Simulation summary

| compound | symmetry | case | functional | remark | result |
|---|---|---|---|---|---|
| Ba2AuP | - | (110) film, about 8 Å thick (on the ordered crystal's own axes), with Sb for the outermost P | PBEsol | doubtful | average nearest-neighbor distance ⟨d_NN⟩ 3.330 angstrom |
| Ti4WGe3(101) surface | I4/mcm | 11.3 Å film | r2SCAN | - | average nearest-neighbor distance ⟨d_NN⟩ 2.594 angstrom; film thickness (nucleus to nucleus) 10.07 angstrom; separation of the closest pair of atoms 2.512 angstrom |
| Ag2GeS2Te(100) surface | Imm2 | 8.3 Å film | HSE06 | - | average nearest-neighbor distance ⟨d_NN⟩ 2.355 angstrom; film thickness (nucleus to nucleus) 6.724 angstrom; separation of the closest pair of atoms 2.124 angstrom |
| KAlS2(001) surface | C2/c | 5.1 Å film | HSE06 | - | average nearest-neighbor distance ⟨d_NN⟩ 2.547 angstrom; film thickness (nucleus to nucleus) 2.760 angstrom; separation of the closest pair of atoms 2.320 angstrom |